First-principles data

Y2TiPd6 in P6/mmm, on the lattice of Y2TiCu6; DFT (r2SCAN); electronic DOS in a window of about ±0.2 eV centered on the Fermi energy: 0.692 states/eV per atom; near-EF spin polarization: 12.00 %; largest atomic spin magnetic moment: 0.623 μ_B
Pd1 S6 Ta2 in C2/m, biaxially strained by +2% in the (100) plane; r2SCAN+D3(BJ); strain energy Es: 6.306 meV atom⁻¹; ⟨σ∥⟩ (tension positive): 2.616 GPa
Ca2 Ga4 Na1 in Immm, biaxially strained by -1.5% in the (100) plane; vdW-DF-cx; electronic DOS in a window of about ±0.2 eV centered on the Fermi energy: 0.481 states/eV per atom
Cu2 In1 O2 Se2 Y1 in P4mm; MACE-MPA-0 (machine-learned potential); heat of formation: -1.32 eV/atom
Hg2 Pb3 S6 Sn1 in P3m1; PET-OMAD-S (machine-learned potential); average volume per atom: 23.4 Å^3/atom
Zr3VIn2C2 in P3m1; hybrid DFT (HSE06); C33: 251.0 GPa; C44: 87.95 GPa; Poisson's ratio (Hill): 0.209; polycrystalline P-wave velocity: 6.048 km/s; shear sound speed (polycrystalline): 3.668 km/s; θD from the mean sound velocity: 469.9 K
AlGaB4 in Fmm2; SevenNet-l3i5 (machine-learned potential); maximum phonon frequency at Γ (simulation cell): 925.2 cm-1; E − E(Immm ordering): -29.06 meV atom⁻¹
Co1 Fe3 Ni2 Pt2 in Pmmm; DFT-PBEsol; lattice parameter a: 3.654 Å; lattice constant b: 3.672 Å; c-axis lattice parameter: 7.169 Å; density ρ: 12.67 g cm⁻³; average distance from each atom to its closest neighbor: 2.551 Å; shortest center-to-vertex distance in the Fe coordination polyhedron: 2.539 Å
ordered Sc₃Sn₀.₅Ge₀.₅S₂ in C2/m, -2% strain applied along the [010] axis; DFT (r2SCAN); average volume per atom: 19.3 Å^3/atom
Ni2Nb2Si3Ge in P4mm; AM05; average volume per atom: 13.4 Å^3/atom
ordered Cd₀.₅Hg₀.₅Se₀.₂₅Te₀.₇₅ in Ima2; PET-OMat-S (machine-learned potential); heat of formation: -0.32 eV/atom
ordered Ir₂Si₀.₅Ge₀.₅ in Pmn2₁; SevenNet-0 (machine-learned potential) (remark: doubtful: it relaxed to a cell whose proportions differ from the given one's by over 8%); B0: 197 GPa